Task: estimate the r2SCAN meta-GGA result for a random alloy of Nb0.75Ta0.25As [I41md].
Answer: enthalpy of formation -0.75 eV per atom

Task: estimate the r2SCAN meta-GGA result for a random solid solution of Fe<sub>0.5</sub>Co<sub>0.5</sub>B [Pnma].
Answer: enthalpy of formation -0.23 eV per atom

Q: What does r2SCAN meta-GGA give for orthorhombic BeSiN2 [Pna21]?
A: The enthalpy of formation is -1.40 eV per atom.

Q: What does r2SCAN meta-GGA give for Bi<sub>6</sub>O<sub>12</sub>Zr [R-3]?
A: The enthalpy of formation is -1.53 eV per atom.

Q: What does r2SCAN meta-GGA give for Nb<sub>5</sub>P<sub>4</sub>Pd<sub>4</sub> [I4/m]?
A: The enthalpy of formation is -0.82 eV per atom.

Q: What does r2SCAN meta-GGA give for a random substitutional alloy of CuGa<sub>0.625</sub>B<sub>0.375</sub>S<sub>2</sub> [I-42d]?
A: The enthalpy of formation is -0.58 eV per atom.

Task: estimate the r2SCAN meta-GGA result for double perovskite CaMoO<sub>6</sub>Sr<sub>2</sub>.
Answer: enthalpy of formation -2.93 eV per atom

Q: What does r²SCAN+rVV10 give for Tl3TiCl7 [Cm]?
A: The enthalpy of formation is -1.52 eV per atom.

Task: estimate the r²SCAN+U result for MoO<sub>6</sub>Sc<sub>3</sub> [R-3].
Answer: enthalpy of formation -3.42 eV per atom

Q: What does r²SCAN+rVV10 give for AsSe<sub>4</sub>Sn [C2/m]?
A: The enthalpy of formation is -0.20 eV per atom.

Task: estimate the r2SCAN meta-GGA result for LaNiO<sub>3</sub> [Pnma].
Answer: enthalpy of formation -2.49 eV per atom

Task: estimate the r²SCAN+rVV10 result for ScSe<sub>4</sub>Te [C2/m].
Answer: enthalpy of formation -0.72 eV per atom